Computed values

hydroxylated (001) surface of monoclinic HfO₂ with 7.6 bridging OH groups per nm², surface Hf atom (bonded to 7 O, and to N of the adsorbate; 1.3 Å below the adsorbate-free surface's top heavy atom) beside intact adsorbed N2H4, surface concentration Γ = 0.95 nm⁻² by PBEsol ΔSCF on r²SCAN+rVV10 geometries (remark: its lab check passed, but had no case like this; its calibration, in a metal, may not carry over; less sure for a transition metal in a compound) -> Hf 4f7/2 BE (vs. E_vac of the adsorbate-free surface, one-point calibration to experiment) 21.23 eV